First-principles data

DFT-PBEsol predicts that Ag₂CeYSe₄ (silver cerium yttrium selenide) in No. 12 has a lattice constant a of 12.54 Å, a lattice constant b of 4.198 Å, a lattice constant c of 7.259 Å, a density of 6.731 g/cm³, a mean distance to the nearest neighbour of 2.809 Å and a β of the conventional cell of 100.9 °.

DFT-PBEsol predicts that HfZr₅N₆ (hafnium zirconium nitride) in No. 2 has a density of states within about 0.4 eV of the Fermi level of 0.314 states/eV per atom.

DFT-r2SCAN predicts that the (010) facet of M'-lutetium tantalate (10.8 Å thick layer) (remark: doubtful: it includes the strain energy of another functional's geometry) has a surface energy of 0.8 J/m².

r²SCAN+rVV10 gives bismuth on the tellurium site in WHfS₂Te₂ in No. 187 (substitution level 1/8) a density of states within about 0.4 eV of the Fermi level of 0.362 states/eV per atom.